Calculated properties

the reaction CHCHCCH* → CHCCH* + CH* on Si-terminated hexagonal MoSi2(10-11); RPBE//rev-vdW-DF2 (remark: not checked against measurements); ΔE$_{rxn}$ (species adsorbed separately) 0.07 eV
a-Al$_{2}$O$_{3}$ (7.2 OH/nm²), reaction O-H* + MoO2Cl2 → O-MoO2Cl* + HCl at a full inhibitor layer of CF3COOH (bound by CF3COOH + OH* → C2O2F3* + H2O; 3.6 per nm²), 1.11 nm² of surface per supercell; optB88-vdW//r2SCAN+rVV10 (remark: not checked against measurements; one patch of a glass that a learned potential made; other bonds change too; the slab has a lower form); ΔE$_{rxn}$ (separated reactants → adsorbed products) -0.15 eV; energy of the separated products relative to the separated reactants 0.14 eV
the reaction Mo(C6H6)(CO)3* + O* → Mo(CO)3* + cyclo[CH(O)CHCHCHCHCH]* on Mo(110); optB88-vdW//rev-vdW-DF2 (remark: this method puts whole depositions too far uphill); ΔE$_{rxn}$ (species adsorbed separately) 1.30 eV
reaction ZrCpCl* → ZrCl* + (Cp)* on Si-terminated ZrSi2(021) (axes c < a < b); optB88-vdW//rev-vdW-DF2 (remark: this method puts whole depositions too far uphill); ΔE$_{rxn}$ (species adsorbed separately) 1.05 eV
bare tungsten(110), reaction HfCl4 → HfCl4* (between the inhibitors) at a full inhibitor layer of diethyl disulfide (bound by Et2S2 → 2 C2H5S*; 2.7 per nm²), less one molecule per cell,, 1.48 nm² of surface per supercell; rev-vdW-DF2//r2SCAN+rVV10 (remark: not checked against measurements; the inhibitors move aside, over an unknown barrier); ΔE$_{rxn}$ (separated reactants → adsorbed products) -2.11 eV
Rh(C$_{2}$H$_{4}$)(CO)$_{2}$* dissociation into Rh(CO)$_{2}$* and C$_{2}$H$_{4}$* on Rh(111); r2SCAN+rVV10//rev-vdW-DF2 (remark: this method puts whole depositions too far uphill; the slab's lower magnetic state isn't used); ΔE$_{rxn}$ (species adsorbed separately) 0.13 eV
hydroxylated m-ZrO$_{2}$($\bar{1}$11) with 4.5 bridging OH/nm², reaction O-H* + Hf(NMe2)4 → O-Hf(NMe2)3* + HNMe2 (Hf(NMe2)4 = tetrakis(dimethylamido)hafnium) at a full inhibitor layer of butanal (bound by butanal + H* → C4H9O*; 3.0 per nm²), 1.33 nm² of surface per supercell; r2SCAN+rVV10 (remark: not checked against measurements; the separated products may be too high); energy of the separated products relative to the separated reactants -0.94 eV
clean (2×1)-reconstructed Si$_{0.75}$Ge$_{0.25}$(001) under −1.0% epitaxial strain, matched to Si, reaction BH3(g) → BH2* + H* (dissociative adsorption; BH2 goes to the Ge atom and H to the Si atom) at the two atoms of one dimer (bare Si and bare Ge), slab model with a 2.36 nm² lateral cell; HSE06-D3(BJ)//r2SCAN+rVV10 (remark: not checked against measurements; one random arrangement of the alloy; other bonds change too); reaction energy relative to the separated reactants -1.79 eV